Calculated properties

AsCdGeP (space group No. 24) by r2SCAN → net magnetic moment μ 0.0 μ_B/atom
AsB₁₅Se₁₆ (space group No. 8) by r²SCAN+D4 → shear modulus of elasticity 31 GPa, Young's modulus (Y) 74 GPa
Mg₃Rh (space group No. 185) by r2SCAN → theoretical density 3.96 g/cm³, energy above the convex hull of competing phases 4 meV per atom, cohesive energy (E_coh) 2.98 eV/atom, DOS at the Fermi level 0.41 per eV per atom
Cu₂MgSiTe₄ (space group No. 121) by HSE06 → valence band complexity factor Nv*K* from HSE06 1.5, hole mass mh along the lowest-mass direction with the HSE06 hybrid functional 0.41 m0, HSE06-calculated hole mass mh along the highest-mass direction 0.47 m0, minimum vertical separation between the two highest valence bands near the VBM (HSE06) 0.02 eV, assured Nv*K* for holes (HSE06) 1.5, assured valence-band density of states effective mass at the HSE06 level 0.59 m0
C₂TaY (space group No. 166) by r²SCAN+rVV10 → shear modulus of elasticity 168 GPa, Young's modulus (Y) 403 GPa
Sb2AsS2 (space group C2/m) by r²SCAN+rVV10 → E_form -0.2 eV/atom
CoNbO₄ (space group No. 12) by r²SCAN+rVV10 → shear modulus of elasticity 80 GPa, Young's modulus (Y) 212 GPa
Al₄₀AsO₉₆Sc₂₃ (space group No. 21) by HSE06 → theoretical energy gap 5.0 eV
BaCo₆O₄₂Si₁₂Sr₁₁ (space group No. 1) by r²SCAN+U → atomic volume 14 Å^3/atom
HfTeSe4 (space group P2/m) by r²SCAN+D4 (remark: with spin-orbit coupling) → energy above the convex hull of competing phases 34 meV per atom
Nb₂Pt₃ (space group No. 71) by r²SCAN+rVV10 → shear modulus of elasticity 114 GPa, Young's modulus (Y) 298 GPa
pyroxene-type BiGaO₃, ion: Cu, by: interstitial, directions: 1 by r²SCAN (on a learned potential's structures, which DFT didn't relax again where its forces were small, with any size correction from that potential's own relaxations) → diffusion barrier of interstitial copper along the most favourable path 0.348 eV
tetragonal BiClO (space group No. 129) by r²SCAN+rVV10 → shear modulus of elasticity 34 GPa, Young's modulus (Y) 87 GPa
Sr2Ti3O8 (space group C2/m), Al on Ti's site by the study of a defect (r²SCAN, against HSE06's band edges) → defect formation energy for a midgap Fermi level, minimized over the allowed atomic chemical potentials 0.66 eV
olivine-type GeHoNaO₄ by HSE06 (remark: 4f levels left out) → theoretical energy gap 5.5 eV
CoHo₃O₆ (space group No. 36) by r²SCAN+rVV10 → theoretical density 8.39 g/cm³, energy above the convex hull of competing phases 54 meV per atom
Co₇Ni (space group No. 225), dilute limit of Ag doping by r2SCAN → Ag solution energy E_sol 1.59 eV, solution energy of Ag referenced to its chemical potential at saturation 1.59 eV, ΔV per Ag atom 6.8 Å³
anhydrite II (CaO₄S) by HSE06 → theoretical minimum direct band gap 8.63 eV
Ba₂In₂O₅ (space group No. 46), (1 1 0) slab by r²SCAN+rVV10 (remark: about 1.6 eV more on a face of like energy) → χ (semilocal DFT) 2.54 eV, semilocal IP 3.88 eV
NiSnO3 (space group R-3) by r²SCAN+U → theoretical minimum direct band gap 2.46 eV, theoretical E_gap with SO coupling 2.43 eV
laurionite-type HIOSr by HSE06 → theoretical minimum direct band gap 4.87 eV, theoretical E_gap with SO coupling 4.72 eV
O₉Pr₃Re₂ (space group No. 2), (1 1 2) slab by r2SCAN → surface energy 1.2 J/m^2
La2AgIn8 (space group P4/mmm) by r2SCAN → compression modulus 56 GPa
MgTe₃Zn₂ (space group No. 9), Ni-on-Zn substitution by the study of a defect in HSE06 (with r²SCAN+rVV10's lattice and size correction) → defect acceptor charge transition level (CTL) relative to EV from the HSE06 hybrid functional 1.21 eV, min(ET − EV, EC − ET) for the deepest defect level in HSE06 1.21 eV